Computed values

[hybrid DFT (HSE06)] monoclinic arsenic selenide [P2₁/c, monoclinic], Li on the As site, 4e site, 3-fold Se coordination, ⟨d⟩ = 2.42 Å: Li–Se nearest-neighbour bond length for charge +2 = 2.58 angstrom, Δr(Li) from the lattice site, q = +2 = 1.96 angstrom, Li–Se nearest-neighbour bond length for charge 0 = 2.59 angstrom, Δr(Li) from the lattice site, q = 0 = 1.08 angstrom, Li–Se nearest-neighbour bond length for charge -2 = 2.49 angstrom, Δr(Li) from the lattice site, q = -2 = 0.25 angstrom
[hybrid DFT (HSE06)] ordered Mg₀.₁₂₅Zn₀.₈₇₅Se [F-43m, cubic], Li on the Mg site, ordered alloy: Li–Se nearest-neighbour bond length for charge +1 = 2.34 angstrom, Δr(Li) from the lattice site, q = +1 = 0.48 angstrom